Crystal & Symmetry & System & Functional & Remark & Result \\
\hline
ZrNbCGe(11-20) slab & #164 & 4.9 Å thick & r²SCAN+rVV10 & - & density of electronic states g(E) within roughly 0.2 eV on either side of the Fermi level 0.703 states/eV per atom \\
YPb3 & #221 & Y-site Ca (CaY), dopant: Ca, 25% & DFT-LDA & - & density of electronic states g(E) within roughly 0.4 eV on either side of the Fermi level 0.486 states/eV per atom \\
Ba6Mg5Ag(100) slab & #65 & 9.0 Å thick & N12 & - & E_vac − EF 2.31 eV \\
dizirconium carbide & - & (001) film, around 9 angstroms thick, outermost zirconium swapped out for vanadium & HSE06 hybrid DFT & - & calculated electronic band gap 0.00 eV \\
Ti9InGa2N3 & #164 & - & PBEsol+DMFT & - & largest persistent d-electron local moment in the paramagnet 0.230 μ_B; max. d-shell μ_inst 1.610 μ_B; mass enhancement m*/m 1.290 \\
ZnPo & F-43m & (110) surface, 11.1 Å film & GGA-PBEsol & - & EA 3.97 eV \\
Ge4C & #2 & Ge-site Ga (GaGe) (site 1 of 4), 1 of 24 replaced & GFN1-xTB (tight binding) & - & density of electronic states g(E) within roughly 0.4 eV on either side of the Fermi level 0.189 states/eV per atom \\
ZnMn2SnO6 & #146 & neutral vacant Mn site (VMn) (site 1 of 2), vs. pure elements, 40 atoms/cell & GGA-PBEsol & - & energy of formation 1.87 eV \\
CaPd2Sb & #62 & Ca-site Ba (BaCa), 1 of 8 replaced & r²SCAN+SOC & doubtful: it includes the strain energy of another functional's geometry & substitutional energy 0.18 eV \\
SrNiGe2 & #10 & neutral Ni on the Ge site (NiGe) (site 2 of 3), 32-atom supercell & HSE06 hybrid DFT & - & density of electronic states g(E) within roughly 0.4 eV on either side of the Fermi level 0.346 states/eV per atom \\
MnCoPtGa(110) slab & #216 & 8.4 Å thick & HSE06 hybrid DFT & - & E_vac − EF 4.70 eV \\
CuAlTeS & #81 & - & r2SCAN meta-GGA & - & crystallographic density Dx 4.596 g cm⁻³; mean nearest-neighbour distance 2.406 Å; a 5.703 Å; c-axis lattice parameter 11.12 Å; average distance between Te and its 4 nearest neighbours 2.575 Å \\
Sn2TiO4 & #135 & Sn-site Zr (ZrSn), 1 of 8 replaced & GGA-PBEsol & doubtful: the moment doesn't fit the electron count, so bands are partly filled on this k-mesh & total spin moment per cell 1 μ_B; highest spin magnetic moment among all atomic sites 0.143 μ_B \\
V2AlN(11-20) slab & #194 & 4.3 Å thick & r2SCAN meta-GGA & - & density of electronic states g(E) within roughly 0.2 eV on either side of the Fermi level 0.524 states/eV per atom \\
Bi3SeS3 & #11 & Se-site Sb (SbSe), 1 of 4 replaced & OFR2 & doubtful & substitutional energy 0.58 eV \\
KVCl6 & #216 & neutral vacant vanadium site (Va_V), 32-atom supercell & HSE12s & - & total spin moment per cell 1 μ_B; highest spin magnetic moment among all atomic sites 1.028 μ_B \\
Zr2TaGe6(001) slab & #21 & 6.9 Å thick & r2SCAN meta-GGA & - & mean nearest-neighbour distance 2.727 Å; distance between the top and bottom atomic planes of the slab 4.615 Å; shortest interatomic contact 2.725 Å \\
InAl5As2Sb4 & #156 & Sb-site Se (SeSb) (site 3 of 4), 1 of 12 replaced & r2SCAN meta-GGA & - & a 4.300 Å; c-axis lattice parameter 20.94 Å; avg. dopant–NN distance (4 neighbors) 2.597 Å; ΔV_atom/V_atom -0.454 % \\
CaLaNi4In2 & Pmm2 & neutral Ni-on-Ca antisite, 32-atom cell, from the pure elements & r2SCAN meta-GGA & - & energy of formation 2.31 eV \\
WCo2Ni & - & (100) film, film thickness ca. 9 Å, Miller indices {110} in the underlying tetragonal lattice, Pt substitution at the outermost Co positions & GAM & - & density of electronic states g(E) within roughly 0.2 eV on either side of the Fermi level 1.156 states/eV per atom \\
TiVInC(11-20) slab & #186 & 7.6 Å thick & HSE06 hybrid DFT & doubtful: it includes the strain energy of another functional's geometry & surface formation energy 2.25 J/m² \\
FrLiTe & #129 & - & r2SCAN meta-GGA & - & atomic volume 36.7 Å^3/atom \\
Cr12Fe2Ru & I4/m & - & PET-OMat-S (machine-learned potential) & - & C44 100.8 GPa; highest Γ-point phonon frequency of the simulation cell 323.5 cm^-1; ΔE_mix vs. I4/m Cr4Ru and I4/m Cr4Fe 1.914 meV atom⁻¹; Poisson's ratio (Voigt–Reuss–Hill average) 0.274; isotropic aggregate VP 6.539 km s⁻¹; vt (polycrystal) 3.650 km s⁻¹ \\
LaCu2Bi2S2O4 & C2/m & Cl substituting for S, 1 in 8 & r²SCAN+D3(BJ) & - & a 5.558 Å; lattice parameter b 5.558 Å; c-axis lattice parameter 12.17 Å; avg. dopant–NN distance (4 neighbors) 2.835 Å; ΔV_atom/V_atom 0.891 % \\